First-principles data

PET-OMat-S (machine-learned potential) predicts that trigonal HfZrSiSe₆ (No. 156) (remark: without LO-TO splitting) has an ω_max(Γ) of 227 cm-1.

GGA-PBEsol gives BaCa2GaO4F (I4/mcm) (on the lattice of BaSr2GaO4F) a m_e* of 0.39 m_e.